First-principles data

formula	symmetry	case	functional	remark	result
Ru3Ti2Sb2	R3m	As_Sb (11-fold site), 1 in every 14 substituted	HSE06	-	computed width of the largest electronic gap close to E_F 1.091 eV; computed HOMO-LUMO gap 1.091 eV
D022 Al3Ta	-	-	TPSS	-	density of states N(E) averaged over approximately E_F ± 0.4 eV 0.190 states/eV per atom
ZnNbTi2	I4/mmm	(100) slab, 7.9 Å thick film	PBEsol	-	vacuum work function 4.2 eV
MgNaRb2F6	Fm-3m	-	SCAN	-	density of states N(E) averaged over approximately E_F ± 0.4 eV 1.425 states/eV per atom
NbHf4N4	I4/m	V_Hf^0, 36-atom supercell	HSE06	-	density of states N(E) averaged over approximately E_F ± 0.4 eV 0.291 states/eV per atom
Hg2Zn3Se3Te2	R3m	(11-20) surface, 6.3 Å film	HSE12	-	VBM depth below vacuum 6.0 eV
CuNi2W	P4/mmm	-	PBEsol	without LO-TO splitting	highest phonon wavenumber at q = 0 (without LO–TO splitting) 272 1/cm
TaFeTe3	P21/m	2D sheet, 2L	LDA	-	magnetic moment 0.4 μB per atom